{"compound": "orthorhombic HfRu3Sc2Si3", "space_group": "#38", "method": "r2SCAN meta-GGA", "electron-phonon coupling constant λ": 0.435, "electrons' mean free path at 300 K [nm]": 4.017}